Simulation summary

At the r2SCAN+rVV10 level, PbYBiZrO6 (P2/c) shows an average volume per atom of 15.1 Å³ per atom.